We ran transition-state theory on r2SCAN+rVV10 on the reaction HfCl4 → HfCl3* + Cl* at a full inhibitor layer of benzotriazole (bound by benzotriazole + OH* → C6H4N3* + H2O; 4.2 per nm²), less one molecule per cell, on amorphous HfO₂ surface with an OH density of 6.7 nm⁻² (supercell area 1.19 nm², p_gas = 10 Pa) (remark: not checked against measurements; from a constrained structure, not a true saddle; one patch of a glass that a learned potential made; other bonds change too; the product can fall back, so it assumes a further step that takes 1 s; the top may be a constrained point on the way into the layer; with estimated vibrations) and found that its log10 of the net rate per site in s⁻¹, ignoring competing reactions (150 °C) is 1.5, its log10 of the net rate per site in s⁻¹, ignoring competing reactions (250 °C) is -1.1 and its log10 of the net rate per site in s⁻¹, ignoring competing reactions (350 °C) is -3.1.